- bare α-quartz SiO2(0001), closed by siloxane bridges, band of the antisymmetric N-C stretch of CH3 bonded to N (mixed with the rock of CH3 bonded to N; one mode per cell) at the reacting site after the step SiMe3(NMe2) → SiMe3* + NMe2*, 1.4 nm² cell: r2SCAN+rVV10 (remark: not checked against measurements; the product may have lower forms) infrared intensity (per cell, field normal to the surface) 0.0 km/mol
- a-Ta$_{2}$O$_{5}$ (4.7 OH/nm²), band of the Ta-O stretch of OH bonded to Ta (the lower in wavenumber of 2 such; one mode per cell), cell area 1.3 nm²: PBEsol (remark: not checked against measurements; one small patch, and a learned potential made the glass; less sure, as it couples to atoms that were held; rough, from few k-points) infrared intensity (per cell, summed over both in-plane directions) 30 km/mol
- hydroxylated ($\bar{1}$11) surface of monoclinic HfO$_{2}$ with 2.3 terminal OH/nm² and 2.3 bridging OH/nm², band of the O-H stretch of OH bonded to Hf and Ru (one mode per cell) at the reacting site after the step O-H* + Ru(EtCp)(dmpd) → O-Ru(EtCp)* + Hdmpd (dmpd = 2,4-dimethylpentadienyl), cell area 1.3 nm²: rev-vdW-DF2 (remark: not checked against measurements; the product may have lower forms) infrared intensity (per cell, field normal to the surface) 2.4 km/mol
- amorphous InGaZnO4 with 6.9 OH per nm², band of the Hf-O stretch of O bonded to Hf and two Zn (mixed with the symmetric Zn-O stretch of O bonded to Hf and two Zn; one mode per cell) at the reacting site before the step O-H* + O-HfCl3* → (O)2HfCl2* + HCl (earlier: HfCl4 binds at O-H and loses Cl as HCl), 1.2 nm² cell: PBEsol (remark: not checked against measurements; one small patch, and a learned potential made the glass; rough, from few k-points) infrared intensity (per cell, summed over both in-plane directions) 240 km/mol
- otherwise H-covered Si(001)-2×1, with its top layer of Ge, band of the scissor of SiH2 bonded to two Ge (one mode per cell) at the reacting site before the step SiH2* → Si* + H2(g) (bridging the two atoms of one dimer (Ge and Ge)), cell area 2.4 nm²: PBEsol (remark: not checked against measurements; rough, from few k-points) infrared intensity (per cell, summed over both in-plane directions) 0.0 km/mol
- β-Si3N4(0001) with 6.0 OH and 6.0 NH per nm², band of the antisymmetric C-H stretch of CH3 bonded to N (the higher in wavenumber of 2 such; 3 modes per cell) at the reacting site after the step O-H* + Hf(NMe2)4 → O-Hf(NMe2)3* + HNMe2, 1.5 nm² cell: PBEsol (remark: not checked against measurements; the product may have lower forms) infrared intensity (per cell, field normal to the surface) 0.7 km/mol
- Ru(0001) with 0.25 ML of O in hcp hollows, (2×2), band of the Ru-C stretch of CH3 bonded to Ru (one mode per cell) at the reacting site after the step InMe3 → InMe2* + Me*, cell area 1.0 nm²: PBEsol (remark: not checked against measurements; another conformer than in r2SCAN+rVV10; the product may have lower forms) infrared intensity (per cell, field normal to the surface) 2.9 km/mol
- bare (110)-oriented Mo, band of the Mo-C stretch of C bonded to three Mo, O and Ru (one mode per cell) at the reacting site after the step Ru(dmbd)(CO)3 → Ru(dmbd)(CO)2* + CO* (dmbd = 2,3-dimethylbutadiene), cell area 1.1 nm²: r2SCAN+rVV10 (remark: not checked against measurements; the product may have lower forms) infrared intensity (per cell, field normal to the surface) 1.4 km/mol
- bare Ir(111), band of the Ir-F stretch of F bonded to Ir and Mo (2 modes per cell) at the reacting site after the step MoF6 → MoF5* + F*, 1.0 nm² cell: PBEsol (remark: not checked against measurements; the product may have lower forms) infrared intensity (per cell, field normal to the surface) 7.0 km/mol
- NH$_{2}$/H-terminated AlN(10$\bar{1}$0) (one NH$_{2}$ on each surface Al, one H on each surface N), band of the scissor of NH2 bonded to Al and Hf (one mode per cell) at the reacting site before the step N-H* + N-Hf(NH2)3* → (N)2Hf(NH2)2* + NH3 (earlier: HfCl4 binds at N-H and loses Cl as HCl, then NH3 replaces the grafted group's Cl with NH2, releasing HCl (three times)), cell area 0.9 nm²: rev-vdW-DF2 (remark: not checked against measurements) infrared intensity (per cell, field normal to the surface) 0.1 km/mol
- OH-terminated α-Al$_{2}$O$_{3}$(1$\bar{1}$02) with 4.1 terminal OH nm⁻² and 4.1 bridging OH nm⁻², band of the bend of OH bonded to three Al (the higher in wavenumber of 2 such; 4 modes per cell) at the reacting site before the step O-H* + HfCl4 → O-HfCl3* + HCl, cell area 1.2 nm²: PBEsol (remark: not checked against measurements) infrared intensity (per cell, field normal to the surface) 14 km/mol
- bare (111)-oriented Rh, band of the bend of CH bonded to two C and Rh (the 5th highest in wavenumber of 6 such; 2 modes per cell) at the reacting site before the step C5H5* + H* → CpH (earlier: CpH dissociates at a bond to H), cell area 1.0 nm²: r2SCAN+rVV10 (remark: not checked against measurements) infrared intensity (per cell, field normal to the surface) 0.2 km/mol